compound; system; method; remark; result
low-density a-InGaZnO4 (ρ = 5.24 g/cm³); "Zn atom (bonded to 4 O; to 5 O without the defect; 2.44 Å from the defect) at an O vacancy holding one H (charge +1; as H on metal; the missing O was bonded to 2 In and 2 Zn; nearest metals Zn at 1.7 Å, In at 2.3 Å, Zn at 2.4 Å, In at 2.8 Å and Zn at 4.3 Å)"; LAK on r2SCAN geometries; "such values missed their lab check; a learned potential made the glass; includes a lasting rearrangement of the glass"; ⁶⁷Zn quadrupole coupling C_Q (eQV_zz/h) -26.4 MHz
a-In–Ga–Zn–O with cation ratio In:Ga:Zn = 1:1:2; "Zn atom (neighbours O at 1.88, 1.88 and 2.01 Å; nearest metal Zn at 2.91 Å; 1.94 Å from the defect) at an O vacancy (charge +2; the missing O was bonded to 1 Ga and 2 Zn; nearest metals Zn at 1.9 Å, Zn at 2.1 Å, Ga at 2.6 Å, Ga at 3.1 Å and Zn at 3.2 Å)"; LAK on r2SCAN geometries; "such values missed their lab check; a learned potential made the glass"; "⁶⁷Zn quadrupole coupling C_Q (eQV_zz/h) 46.1 MHz; electric field gradient asymmetry parameter 0.68"